DFT results

Compound, Space group, Case, Method, Remark, Result
orthorhombic ordered W0.75Mo0.25S2, "Pmm2, No. 25", "Sb dopant on a S site (site 1 of 4), 1 in 16", PBE+D3(BJ), -, substitutional energy 2.82 eV
tetragonal YScInN3, "I4mm, No. 107", "(110) surface plane, 7.0 Å film", r2SCAN meta-GGA, -, surface energy γ 1.03 J m⁻²
SnC, Pnnm, "(001) surface, 7.1 Å film", DFT (PBE), doubtful: it includes the strain energy of another functional's geometry, surface energy γ 0.44 J m⁻²
monoclinic Al3Ga3As4Sb2, "Cm, No. 8", "(010) surface plane, 18.8 Å film", DFT (PBE), -, ionization potential 4.69 eV